| Crystal | Case | Functional | Remark | Initial-state O 1s binding-energy shift (relative to its element's mean in the defect-free film) [eV] | Initial-state O 1s binding-energy shift (relative to the same atom without the defect) [eV] |
|---|---|---|---|---|---|
| low-density amorphous InGaZnO4 (4.75 g/cm³) | O atom (bonded to 3 In and 1 Ga; 3.56 Å from the defect) at interstitial H (charge +1; as a hydroxyl; nearest metals In at 2.8 Å, In at 2.8 Å, Ga at 2.8 Å, In at 2.9 Å and Ga at 2.9 Å) | r²SCAN | not checked against measurements; a learned potential made the glass; without the cell's charged background, about 0.2 eV higher per unit of positive charge; with the core hole its sign may differ | -0.04 | 0.21 |